Q: What does r2SCAN+rVV10 give for the etch step (*N)2(*NH)SiF + HF(g) → (*N)(*NH)SiF2 + *NH (HF breaking the Si-N back bond (to *N), with a neighbouring group of the surface as the proton's relay) on β-Si₃N₄(0001) surface with 6.0 OH groups and 6.0 NH groups per nm² (simulation cell of 1.50 nm²) (remark: the surface is metastable, as it has a lower form)?
A: The product Si-F bond length (new bond) is 1.59 angstrom, the product O-H bond length (new bond) is 0.96 angstrom and the product N-H bond length (new bond) is 1.01 angstrom.